First-principles data

1. film of W(110) on Li3PO4(110): r²SCAN+rVV10 (remark: this method failed a lab check: a work of adhesion's change between two substrates) reversible work per unit area to separate the interface into two free surfaces 0.590 J m⁻², W_adh (upper limit 2 × metal surface energy) 0.588 J m⁻², contact angle 148 degrees
2. orthorhombic RuB2(110)/fcc Au(100) interface: r²SCAN+rVV10 work per unit area to separate the interface into two free surfaces 2.76 J m⁻², minimum atom–atom distance between film and substrate 2.16 Å, contact potential Vc 0.120 eV
3. Fddd TiGe2(010) on P6/mmm MgB2(10-11): r²SCAN+rVV10 work per unit area to separate the interface into two free surfaces 1.95 J m⁻², minimum atom–atom distance between film and substrate 2.12 Å, contact potential Vc 1.08 eV
4. cubic ZrIr3(100)/cubic SrO(100) interface: r²SCAN+rVV10 (remark: this method failed a lab check: work of separation) work per unit area to separate the interface into two free surfaces 1.43 J m⁻²
5. trigonal CaI2(0001)/tetragonal CuBSe2(103) interface: r²SCAN+rVV10 work per unit area to separate the interface into two free surfaces 0.184 J m⁻², minimum atom–atom distance between film and substrate 2.71 Å, interfacial dipole energy -0.375 eV
6. hexagonal ZnO(10-10)/zircon-type CaCrO4(110) interface: r²SCAN+rVV10 work per unit area to separate the interface into two free surfaces 0.701 J m⁻², minimum atom–atom distance between film and substrate 2.00 Å, interfacial dipole energy 0.0882 eV
7. F-43m CdS(110) on Pm-3m Na3OCl(100): r²SCAN+rVV10 work per unit area to separate the interface into two free surfaces 0.815 J m⁻², minimum atom–atom distance between film and substrate 2.11 Å, interfacial dipole energy 0.866 eV
8. α-Ga(001)/monoclinic HfSe3(001) interface: r²SCAN+rVV10 (remark: this method failed a lab check: work of separation) work per unit area to separate the interface into two free surfaces 0.744 J m⁻²
9. fcc Pt(100)/tetragonal ScVO4(101) interface: r²SCAN+rVV10 (remark: this method failed a lab check: work of separation) work per unit area to separate the interface into two free surfaces 1.14 J m⁻²
10. tetragonal Ni3P(110)/hexagonal Ru(10-10) interface: r²SCAN+rVV10 work per unit area to separate the interface into two free surfaces 4.23 J m⁻², minimum atom–atom distance between film and substrate 2.25 Å, contact potential Vc 0.00404 eV
11. bcc Nb(110)/cubic LaAlO3(110) interface: r²SCAN+rVV10 (remark: this method failed a lab check: work of separation) work per unit area to separate the interface into two free surfaces 2.17 J m⁻²
12. tetragonal Sn(100)/fcc Cu(111) interface: r²SCAN+rVV10 work per unit area to separate the interface into two free surfaces 2.15 J m⁻², minimum atom–atom distance between film and substrate 2.56 Å, contact potential Vc -0.703 eV
13. cubic ZnSe(100)/monoclinic NdS2(100) interface: r²SCAN+rVV10 work per unit area to separate the interface into two free surfaces 0.921 J m⁻², minimum atom–atom distance between film and substrate 2.58 Å, interfacial dipole energy 0.262 eV
14. tetragonal AlInP2(100) [zincblende (110)]/rhombohedral LaCuO2(01-12) interface: r²SCAN+rVV10 work per unit area to separate the interface into two free surfaces 0.758 J m⁻², minimum atom–atom distance between film and substrate 1.76 Å, interfacial dipole energy 1.23 eV
15. Im-3m Ta(110) on Cmcm NaAlF4(010): r²SCAN+rVV10 (remark: this method failed a lab check: work of separation) work per unit area to separate the interface into two free surfaces 0.325 J m⁻²
16. fcc Al(110)/rhombohedral CaGa2As2(11-20) interface: r²SCAN+rVV10 (remark: this method failed a lab check: work of separation) work per unit area to separate the interface into two free surfaces 1.25 J m⁻²
17. trigonal SrZn2As2(0001)/cubic InP(111)B interface: r²SCAN+rVV10 work per unit area to separate the interface into two free surfaces 1.24 J m⁻², minimum atom–atom distance between film and substrate 2.29 Å, interfacial dipole energy -0.281 eV
18. I4/mmm In(101) on Fm-3m Pt(111), fit 2: r²SCAN+rVV10 work per unit area to separate the interface into two free surfaces 3.18 J m⁻², minimum atom–atom distance between film and substrate 2.62 Å, contact potential Vc -1.89 eV
19. P63/mmc Hf(10-11) on C2/c SrGa4O7(110), fit 3: r²SCAN+rVV10 (remark: this method failed a lab check: work of separation) work per unit area to separate the interface into two free surfaces 2.82 J m⁻²
20. Fd-3m YRh2(111) on Pm-3m NiAl(111): r²SCAN+rVV10 work per unit area to separate the interface into two free surfaces 3.72 J m⁻², minimum atom–atom distance between film and substrate 2.28 Å, contact potential Vc -0.899 eV
21. P-3m1 Ti2O(0001) on P6/mmm NdGa2(10-11), fit 2: r²SCAN+rVV10 work per unit area to separate the interface into two free surfaces 2.90 J m⁻², minimum atom–atom distance between film and substrate 2.56 Å, contact potential Vc 0.656 eV
22. hexagonal MoN(10-10)/tetragonal SrTiN2(001) interface: r²SCAN+rVV10 (remark: this method failed a lab check: work of separation) work per unit area to separate the interface into two free surfaces 1.99 J m⁻²
23. body-centered tetragonal In(101)/cubic LiZn(111) interface: r²SCAN+rVV10 work per unit area to separate the interface into two free surfaces 1.33 J m⁻², minimum atom–atom distance between film and substrate 2.74 Å, contact potential Vc 1.05 eV
24. matlockite-type PbBrF(001)/orthorhombic LaAsTe(101) interface: r²SCAN+rVV10 work per unit area to separate the interface into two free surfaces 0.406 J m⁻², minimum atom–atom distance between film and substrate 3.01 Å, interfacial dipole energy 0.441 eV
25. cubic ScNiSb(100)/tetragonal Cu2HgSiTe4(001) interface: r²SCAN+rVV10 work per unit area to separate the interface into two free surfaces 1.82 J m⁻², minimum atom–atom distance between film and substrate 2.56 Å, interfacial dipole energy -0.225 eV
26. I4/mcm Cr5B3(001) on Fm-3m Au(100), fit 4: r²SCAN+rVV10 work per unit area to separate the interface into two free surfaces 3.78 J m⁻², minimum atom–atom distance between film and substrate 2.52 Å, contact potential Vc -0.574 eV
27. tetragonal GeO2(110)/hexagonal YCuO2(11-20) interface: r²SCAN+rVV10 work per unit area to separate the interface into two free surfaces 1.01 J m⁻², minimum atom–atom distance between film and substrate 2.42 Å, interfacial dipole energy 0.972 eV
28. trigonal HfS2(0001)/tetragonal MgAs4(100) interface: r²SCAN+rVV10 work per unit area to separate the interface into two free surfaces 0.245 J m⁻², minimum atom–atom distance between film and substrate 2.48 Å, interfacial dipole energy 0.572 eV
29. P4/nmm ZrSiSe(001) on Fm-3m TiN(100): r²SCAN+rVV10 work per unit area to separate the interface into two free surfaces 0.857 J m⁻², minimum atom–atom distance between film and substrate 2.90 Å, contact potential Vc 2.22 eV
30. rhombohedral CaPtF6(01-12)/stannite Cu2CdSnTe4(101) interface: r²SCAN+rVV10 work per unit area to separate the interface into two free surfaces 0.491 J m⁻², minimum atom–atom distance between film and substrate 2.00 Å, interfacial dipole energy 1.80 eV
31. hexagonal MoC(11-20)/tetragonal Zr3GeO8(101) interface: r²SCAN+rVV10 (remark: this method failed a lab check: work of separation) work per unit area to separate the interface into two free surfaces 2.13 J m⁻²
32. cubic GaSb(110)/tetragonal Nd2O2Te(103) interface: r²SCAN+rVV10 work per unit area to separate the interface into two free surfaces 0.648 J m⁻², minimum atom–atom distance between film and substrate 1.99 Å, interfacial dipole energy 1.27 eV